Calculated properties

formula & symmetry & theory & remark & highest optical phonon frequency at Γ [1/cm] \\
\hline
Fe$_2$Te & P$\bar{3}$m1 & rVV10 & without LO-TO splitting & 266 \\